First-principles data

## GeHfNiSi (Pm), in the TiNiGeSi lattice
rSCAN results
DOS within ~0.2 eV of EF: 0.446 states/eV per atom

## TiSi (Cmmm), +4.5% biaxial strain in the (001) plane
optB88-vdW results
DOS within ~0.2 eV of EF: 0.672 states/eV per atom
energy relative to the unstrained structure: 29.40 meV per atom
mean in-plane stress σ∥ (positive = tensile): 6.239 GPa

## AlN2OTa (Fmmm)
DFT (PBEsol) results
remark: doubtful
DOS within ~0.2 eV of EF: 0.038 states/eV per atom

## intermetallic Ta2W (Fmmm), uniaxial strain ∥ [100]: +0.75%
r²SCAN+rVV10 results
DOS within ~0.2 eV of EF: 0.874 states/eV per atom
mean Fermi velocity ⟨vF⟩: 5.854 10⁵ m/s

## GeHf2Si3V2 (Pm)
DFT (PBEsol) results
DOS within ~0.2 eV of EF: 0.679 states/eV per atom

## VMoCl6 (P-31m), on the lattice of VMoBr6
rVV10 results
DOS within ~0.2 eV of EF: 0.611 states/eV per atom
DOS spin polarization near EF: 67.44 %
largest single-site spin moment (m_max): 1.612 μB

## intermetallic Fe2Co3Ni3 (P4mm)
DFT (PBEsol) results
DOS within ~0.2 eV of EF: 0.811 states/eV per atom
DOS spin polarization near EF: -61.96 %
largest single-site spin moment (m_max): 2.775 μB

## Na2AuAgZn2 (P-6m2)
DFT (PBEsol) results
DOS within ~0.2 eV of EF: 0.325 states/eV per atom

## ZrCrN2 (zirconium chromium nitride) (R-3m)
DFT-LDA results
DOS within ~0.2 eV of EF: 0.247 states/eV per atom
mean Fermi velocity ⟨vF⟩: 5.222 10⁵ m/s
DOS spin polarization near EF: -66.78 %
largest single-site spin moment (m_max): 1.996 μB

## AsN2Th2 (I4/mmm), 2 GPa
PBEsol+SOC results
DOS within ~0.2 eV of EF: 0.515 states/eV per atom

## Ti2MoN3 (titanium molybdenum nitride) (I4/mmm)
DFT (PBEsol) results
DOS within ~0.2 eV of EF: 0.527 states/eV per atom

## Ti3Co3Ge2Si (P-6), +3.6% uniaxial strain along [1-100]
DFT-LDA results
DOS within ~0.2 eV of EF: 0.865 states/eV per atom